Calculated properties

| crystal | system | method | d<sub>TS</sub>(C–S) of the bond cleaved in the reaction [Å] | lower bound on the saddle-point imaginary frequency [cm⁻¹] |
|---|---|---|---|---|
| clean (100)-oriented TiN surface | reaction EtSH → SH* + C2H5* (EtSH = ethanethiol), surface cell area 1.16 nm² | r2SCAN+rVV10 | 2.51 | 281 |
| clean Cu(111) | reaction ethanedithiol → HS* + C2H4* + HS* (in which further bonds part too; ethanedithiol = 1,2-ethanedithiol), surface cell area 0.88 nm² | r2SCAN+rVV10 | 2.16 | 423 |